Simulation summary

Compound & Space group & System & Functional & Result \\
\hline
arsenic dioxide (AsO$_2$) & Pmna & under 3 GPa pressure & r2SCAN+D3(BJ) & maximum distance from As to its first-shell neighbors 1.819 angstrom; volumetric change -4.130 % \\
In$_3$B$_2$As$_5$ & Imm2 & - & DFT (r2SCAN) & maximum distance from As to its first-shell neighbors 2.247 angstrom \\
In$_4$PAsSb$_2$ & Aem2 & under 0.5 GPa pressure & DFT (r2SCAN) & maximum distance from As to its first-shell neighbors 2.657 angstrom; volumetric change -0.942 % \\
molybdenum diarsenide (MoAs$_2$) & Cmc2$_1$ & -1% (001) biaxial strain & DFT (r2SCAN) & maximum distance from As to its first-shell neighbors 2.595 angstrom; relative change in the (001) interplanar spacing 0.759 % \\